Simulation summary

When Y2RhPt3Al4 [P-4m2] is calculated with DFT-r2SCAN, the orbital-resolved DOS at EF for Y 4d (eV⁻¹ per Y atom) is 1.06, the orbital-resolved DOS at EF for Rh 4d (eV⁻¹ per Rh atom) is 0.31, the orbital-resolved DOS at EF for Pt 5d (eV⁻¹ per Pt atom) is 0.26 and the orbital-resolved DOS at EF for Al 3p (eV⁻¹ per Al atom) is 0.59. When LaInAl3 [Imma] is calculated with DFT-r2SCAN, the Vzz at the La nucleus is -0.76 ×10²¹ V/m², the EFG asymmetry parameter η at the La site is 0.80, the abs(CQ) for La is 3.77 MHz, the position of the highest-frequency peak in the lanthanum NQR spectrum is 0.754 MHz, the Vzz at the In nucleus is -10.6 ×10²¹ V/m² and the EFG asymmetry parameter η at the In site is 0.80.